Computed values

Task: estimate the PW91 result for a (10-10) slab of Al (approximately 7 Å thick, with Ag on the outermost Al sites).
Answer: work function Φ 4.31 eV

Task: estimate the LDA result for a sheet of SnPtSe2S2.
Answer: valence band maximum below the vacuum level 6.14 eV

Task: estimate the PBEsol result for ordered Hf<sub>0.75</sub>Zr<sub>0.25</sub>NbN<sub>2</sub> (P-6m2, #187).
Answer: calculated density 10.57 g/cc, mean distance to the closest neighbouring atom 2.205 Å, cell parameter a 6.057 Å, unit cell dimension c 5.490 Å, mean interatomic distance between zirconium and its 6 nearest neighbouring atoms 2.263 Å and mean interatomic distance between hafnium and its 6 nearest neighbouring atoms 2.244 Å

Q: What does PBE+D3(BJ) give for an ultrathin sheet of WSSe (Imm2, #44) (1L nanosheet)?
A: The CBM depth below vacuum is 3.62 eV.